According to r2SCAN meta-GGA, a complex of nitrogen on the oxygen site and lanthanum on the hafnium site (NO–LaHf) in ordered Hf0.5Zr0.5O2 in No. 7 (polar orthorhombic phase, Hf and Zr in alternate (001) planes, charge +2, at a 4-fold site of O, C1 symmetry, local vibrational mode: the 2nd highest of 2) (remark: its lab check passed, but had no case like this; may lie within the host's longitudinal optical band) has an isotopic shift in harmonic frequency on replacing the defect's ¹⁴N with ¹⁵N of -3.5 cm^-1 and a ¹⁶O → ¹⁸O isotope shift of the harmonic frequency for a nearby O atom of -3.5 cm^-1.
According to transition-state theory on rev-vdW-DF2 with r²SCAN+rVV10's prefactor, a single Cu adatom on monolayer h-BN under 3% of biaxial tension (remark: the same calculation in r2SCAN+rVV10 missed its lab check on barriers) has a site-to-site jump frequency per path along the easiest direction at 25 °C of 4.3e+10 s⁻¹.
At the RPBE//rev-vdW-DF2 level, the reaction SiH3Cl* → SiH2Cl* + H* on Si-terminated CoSi2(111) precovered with 2.7 Me-amd per nm² (1.49 nm² cell, Me-amd: N,N'-dimethylacetamidinate) (remark: the layer rearranges into a lower form than its reference; the layer has a lower arrangement that the search missed; DFT didn't follow the whole path) shows a reverse E_a relative to isolated adsorbed products of 1.22 eV.
At the LDA on rescaled PBEsol geometries level, the (11 -1 1) surface of Pt in Fm-3m (unreconstructed, vicinal to (100)) (remark: not checked against measurements) shows an E_surf of 2.41 J m-2.
At the rev-vdW-DF2 level, an ordered monolayer of the phosphonic acid C2H7O3P (R-PO(OH)2 → RPO3H* + H*, R = ethyl, H* on a surface anion) on bare AlN(10-10) (3.24 molecules per nm², 1 per cell) (remark: this kind of calculation missed its lab check; protons moved, so the layer isn't quite the equation's product) shows a height of the monolayer's topmost atom above that of the uncoated surface, excluding hydrogen atoms of 4.1 angstrom.
According to r2SCAN meta-GGA, a Ga atom (bonded to 4 O; 3.91 Å from the defect) at an O vacancy holding one H (charge -1; as H on metal; the missing O was bonded to 1 In and 2 Ga; nearest metals Ga at 1.6 Å, Ga at 1.6 Å, In at 2.3 Å, In at 3.4 Å and Ga at 3.6 Å) in amorphous ternary oxide containing indium and gallium in a mole ratio of 1 to 1 (remark: not checked against measurements; a learned potential made the glass; metals trap two of the electrons, and in HSE06 such forms are almost never as stable as charge +1; without the cell's charged background, about 0.2 eV higher per unit of positive charge; with the core hole its sign may differ) has an initial-state Ga 1s core-level binding energy shift relative to the Ga average in the defect-free film of 0.04 eV and an initial-state chemical shift of the Ga 1s XPS binding energy from the same atom's defect-free value of 0.01 eV.
According to HSE06 hybrid DFT, a complex of an oxygen substitutional and a germanium substitutional (OC–GeC) in cubic diamond (carbon) (charge -1, spin 1/2, about C1 symmetry) has a total spin population on the C atoms of 0.90 electrons, a total spin population on the Ge atoms of 0.00 electrons and a total spin population on the O atoms of 0.10 electrons.
According to PBEsol on HSE06 geometries, a complex of nitrogen on the oxygen site and nitrogen on the oxygen site (NO–NO) in monoclinic zirconia (charge +1, spin 1/2, on the O site with 3 Zr at a mean 2.09 Å and the O site with 3 Zr at a mean 2.09 Å, about C1 symmetry, nucleus: O with 4 Zr at 2.16 to 2.28 Å, 5.09 Å from the atom with the most spin) has a ¹⁷O hyperfine coupling (A_xx + A_yy + A_zz)/3 of -6.36 MHz, an anisotropic ¹⁷O hyperfine coupling constant b (A∥ = a + 2b) of -1.43 MHz, a nuclear quadrupole coupling constant of ¹⁷O of -0.89 MHz and a spin density integrated over the atom's Voronoi cell of 0.010 electrons.
According to r²SCAN+rVV10, the reaction Zn-O + HCl → Zn-Cl + H-O of one molecule with one Zn-O bond in non-crystalline InGaZnO4 (at one 1.95 Å bond picked as typical, with the attacked Zn bonded to 4 O, and the leaving O to 2 Zn and 2 In at angles of 93°, 93° and 127° to the bond, before the molecule comes) (remark: a learned potential made the glass) has a net atomic charge on the attacked Zn (Bader) of 1.31 e and a QTAIM charge of the leaving O atom of -1.27 e.
At the r2SCAN meta-GGA level, Pt_Ta in a-Ru50Ta50 (mean over sites) (remark: a learned potential made the glass) shows an atoms-in-molecules (AIM) charge on Pt of -1.05 e, a volume of the Bader basin of Pt of 19.5 Å^3, a μ(Pt) of 0 Bohr magnetons and a distance between Pt and the closest atom of 2.62 angstrom.
At the RPBE//rev-vdW-DF2 level, the reaction SiH(CH3)3* → SiH(CH3)2* + CH3* on Mo(110) precovered with 10.7 Si per nm² (1.12 nm² cell) (remark: the reactant is unbound in this method, so this means little) shows a forward barrier E_a,fwd, referenced to the adsorbed reactant of 1.55 eV.
At the r2SCAN meta-GGA level, a Zn atom (bonded to 4 O; 2.81 Å from the defect) at interstitial H (charge -1; as a hydroxyl; nearest metals In at 2.7 Å, Zn at 2.7 Å, Ga at 2.8 Å, Zn at 2.8 Å and Zn at 3.3 Å) in amorphous In-Ga-Zn-O (In:Ga:Zn = 5:1:6) (remark: not checked against measurements; a learned potential made the glass; it may ionize in a larger cell; metals trap two of the electrons, and in HSE06 such forms are almost never as stable as charge +1; without the cell's charged background, about 0.2 eV higher per unit of positive charge; with the core hole its sign may differ) shows an initial-state Zn 1s core-level binding energy shift relative to the Zn average in the defect-free film of -0.36 eV and an initial-state chemical shift of the Zn 1s XPS binding energy from the same atom's defect-free value of 0.13 eV.